Simulation summary

Compound & Space group & Case & Functional & Remark & Result \\
\hline
Ge(100)-(2×1), with one H on each dimer atom & - & gain peak (mostly the antisymmetric C-H stretch of CH3 bonded to N; the lower in wavenumber of 2 such) in the infrared difference spectrum (after less before, reacting groups only, field normal to the surface, 20 cm-1 line width) of the step Ge-H* + Hf(NMe2)4 → Ge-Hf(NMe2)3* + HNMe2, 1.3 nm² cell & r2SCAN+rVV10 & the product may have lower forms & harmonic wavenumber 2989 cm-1 \\
Cl-terminated Si(001)-(2×1) & - & band of the antisymmetric deformation of GeH3 bonded to Ge (2 modes per cell) at the reacting site after the step GeH4(g) + Cl* → GeH3* + HCl(g) (at a surface Ge atom next to Si), 2.4 nm² cell & r2SCAN+rVV10 & the product may have lower forms & intensity-weighted mean harmonic frequency 870 cm-1; harmonic frequency ω of the deuterated analog (D for H) 619 cm-1 \\
hydroxyl-terminated α-Al$_{2}$O$_{3}$(0001) (15.3 μ-OH/nm²) & - & band of the O-H stretch of OH bonded to two Al (the higher in wavenumber of 2 such; 2 modes per cell) at the reacting site before the step O-H* + Hf(OMe)4 → O-Hf(OMe)3* + MeOH, 1.4 nm² cell & rev-vdW-DF2 & such values missed their lab check in r2SCAN+rVV10 & intensity-weighted mean harmonic frequency 3731 cm-1 \\
α-cristobalite SiO$_{2}$(101) with a single-silanol density of 4.9 nm⁻² & - & band of the Si-O stretch of OH bonded to Si (mixed with the motion of the slab's own bonds; bend of OH bonded to Si; the higher in wavenumber of 2 such; one mode per cell) at the reacting site after the step O-H* + SiPh(OMe)3 → O-SiPh(OMe)2* + MeOH, 1.6 nm² cell & r2SCAN+rVV10 & such values missed their lab check in r2SCAN+rVV10; the product may have lower forms & harmonic wavenumber 1007 cm-1; harmonic frequency ω of the deuterated analog (D for H) 973 cm-1 \\
monoclinic HfO2 & P21/c & N on O's site next to Ti on Hf's site, charge +3, at a 3-fold site of O, C1 symmetry, local vibrational mode: the only one & r2SCAN & its lab check passed, but had no case like this; the structure may be metastable in r2SCAN & harmonic wavenumber 922 cm-1; localised-mode wavenumber in the harmonic approximation for ¹⁵N rather than ¹⁴N on the defect's N site 904 cm-1 \\
NH$_{2}$/H-terminated AlN(10$\bar{1}$0) (one NH$_{2}$ on each surface Al, one H on each surface N) & - & band of the symmetric N-H stretch of weakly hydrogen-bonded NH2 bonded to Al and Mo (one mode per cell) at the reacting site after the step N-H* + MoO2Cl2 → N-MoO2Cl* + HCl, 0.9 nm² cell & rev-vdW-DF2 & the product may have lower forms & harmonic wavenumber 3267 cm-1 \\
sinoite (Si$_{2}$N$_{2}$O) & - & interstitial H atom, charge +1, C1 symmetry, local vibrational mode: the only one, mainly a stretch of N-H & r2SCAN & - & harmonic wavenumber 3256 cm-1; harmonic frequency with the defect's H replaced by D 2375 cm-1; mode wavenumber in the harmonic approximation (one N 1.04 Å from the defect's H labelled as ¹⁵N rather than ¹⁴N) 3249 cm-1 \\
β-Si$_{3}$N$_{4}$(0001) (NH$_{2}$: 6.0 nm⁻², NH: 6.0 nm⁻²) & - & loss peak (mostly the N-H stretch of weakly hydrogen-bonded NH bonded to two Si) in the infrared difference spectrum (after less before, reacting groups only, field normal to the surface, 20 cm-1 line width) of the step N-H* + MoCl5 → N-MoCl4* + HCl, 1.5 nm² cell & r2SCAN+rVV10 & such values missed their lab check in r2SCAN+rVV10; the product may have lower forms & harmonic wavenumber 3395 cm-1 \\
wurtzite GaN & - & N antisite on the Ga site, charge +2, Cs symmetry, local vibrational mode: the 5th highest of 7, mostly of atoms other than the defect's N, in a phonon gap & r2SCAN & its lab check passed, but had no case like this & harmonic wavenumber 442 cm-1 \\
cubic diamond (C) & - & interstitial H atom, charge +1, C1 but nearly C2 symmetry, local vibrational mode: the highest of 2, an asymmetric C-H-C stretch & r2SCAN & rough, as the stretch pulls hard on its neighbours & harmonic wavenumber 3081 cm-1; vibrational wavenumber in the harmonic approximation using a cell with 96 sites and a single k point 3069 cm-1; harmonic frequency with the defect's H replaced by D 2214 cm-1 \\
gaseous HNO⁻ & - & doublet, anion of: nitroxyl & ωB97X-D3(BJ) & - & mode 1 harmonic frequency (3 modes sorted low to high) 1232 cm-1; mode 2 harmonic frequency (3 modes sorted low to high) 1446 cm-1; mode 3 harmonic frequency (3 modes sorted low to high) 2927 cm-1 \\
gaseous BOBr & - & name: bromooxoboron & ωB97X-D3(BJ) & - & mode 1 harmonic frequency (4 modes sorted low to high) 392 cm-1; mode 2 harmonic frequency (4 modes sorted low to high) 394 cm-1; mode 3 harmonic frequency (4 modes sorted low to high) 556 cm-1; mode 4 harmonic frequency (4 modes sorted low to high) 2028 cm-1 \\